{"formula": "bixbyite Sc₂O₃", "case": "Cuᵢ diffusion, path: the lowest for long-range travel, charge +2", "xc": "HSE06", "remark": "a rival form or path lies close; the supercell may bias an open shell's anisotropy; not checked against measurements", "lowest eigenvalue of the saddle-point elastic dipole tensor relative to the orientation-averaged ground state (positive for lattice expansion) [eV]": -5.5, "intermediate principal value of the saddle-point elastic dipole tensor relative to the orientation-averaged ground state (positive = expansive) [eV]": 4.3, "highest principal value of the activation elastic dipole tensor (saddle point minus orientation-averaged ground state, positive for expansion) [eV]": 8.4}
{"formula": "cubic BN", "sg": "F4̄3m", "case": "Inᵢ diffusion, path: the lowest for long-range travel, charge +1", "xc": "r²SCAN", "remark": "not checked against measurements", "lowest eigenvalue of the saddle-point elastic dipole tensor relative to the orientation-averaged ground state (positive for lattice expansion) [eV]": -22.4, "intermediate principal value of the saddle-point elastic dipole tensor relative to the orientation-averaged ground state (positive = expansive) [eV]": 6.9, "highest principal value of the activation elastic dipole tensor (saddle point minus orientation-averaged ground state, positive for expansion) [eV]": 20.8}
{"formula": "cubic MgO", "sg": "Fm3̄m", "case": "Coᵢ diffusion, path: the lowest for long-range travel, charge +1", "xc": "r²SCAN", "remark": "a rival form or path lies close; the supercell may bias an open shell's anisotropy; not checked against measurements", "lowest eigenvalue of the saddle-point elastic dipole tensor relative to the orientation-averaged ground state (positive for lattice expansion) [eV]": -13.2, "intermediate principal value of the saddle-point elastic dipole tensor relative to the orientation-averaged ground state (positive = expansive) [eV]": 3.4, "highest principal value of the activation elastic dipole tensor (saddle point minus orientation-averaged ground state, positive for expansion) [eV]": 12.1}
{"formula": "zinc-blende ZnS", "sg": "F4̄3m", "case": "V_Zn-mediated In_Zn diffusion, path: the lowest for long-range travel, charge -1", "xc": "HSE06", "remark": "a rival form or path lies close; not checked against measurements", "lowest eigenvalue of the saddle-point elastic dipole tensor relative to the orientation-averaged ground state (positive for lattice expansion) [eV]": -1.9, "intermediate principal value of the saddle-point elastic dipole tensor relative to the orientation-averaged ground state (positive = expansive) [eV]": 2.3, "highest principal value of the activation elastic dipole tensor (saddle point minus orientation-averaged ground state, positive for expansion) [eV]": 4.3}
{"formula": "anatase (TiO₂)", "case": "Ruᵢ diffusion, path: the lowest for long-range travel, charge +4", "xc": "GGA-PBEsol", "remark": "a rival form or path lies close; the supercell may bias an open shell's anisotropy; not checked against measurements", "lowest eigenvalue of the saddle-point elastic dipole tensor relative to the orientation-averaged ground state (positive for lattice expansion) [eV]": -9.9, "intermediate principal value of the saddle-point elastic dipole tensor relative to the orientation-averaged ground state (positive = expansive) [eV]": -4.0, "highest principal value of the activation elastic dipole tensor (saddle point minus orientation-averaged ground state, positive for expansion) [eV]": 2.8}
{"formula": "3C-SiC", "case": "Ptᵢ diffusion, path: the lowest for long-range travel, charge +2", "xc": "GGA-PBEsol", "remark": "a rival form or path lies close; not checked against measurements", "lowest eigenvalue of the saddle-point elastic dipole tensor relative to the orientation-averaged ground state (positive for lattice expansion) [eV]": -31.0, "intermediate principal value of the saddle-point elastic dipole tensor relative to the orientation-averaged ground state (positive = expansive) [eV]": 0.8, "highest principal value of the activation elastic dipole tensor (saddle point minus orientation-averaged ground state, positive for expansion) [eV]": 11.5}
{"formula": "cassiterite (SnO₂)", "case": "Agᵢ diffusion, path: the lowest for long-range travel along one line, charge +1", "xc": "HSE06", "remark": "not checked against measurements", "lowest eigenvalue of the saddle-point elastic dipole tensor relative to the orientation-averaged ground state (positive for lattice expansion) [eV]": -0.3, "intermediate principal value of the saddle-point elastic dipole tensor relative to the orientation-averaged ground state (positive = expansive) [eV]": 0.7, "highest principal value of the activation elastic dipole tensor (saddle point minus orientation-averaged ground state, positive for expansion) [eV]": 3.5}
{"formula": "alpha-quartz GeO₂", "sg": "P3₁21", "case": "Znᵢ diffusion, path: the lowest for long-range travel along one line, charge +2", "xc": "r²SCAN", "remark": "a rival form or path lies close; not checked against measurements", "lowest eigenvalue of the saddle-point elastic dipole tensor relative to the orientation-averaged ground state (positive for lattice expansion) [eV]": -2.4, "intermediate principal value of the saddle-point elastic dipole tensor relative to the orientation-averaged ground state (positive = expansive) [eV]": -2.3, "highest principal value of the activation elastic dipole tensor (saddle point minus orientation-averaged ground state, positive for expansion) [eV]": 3.1}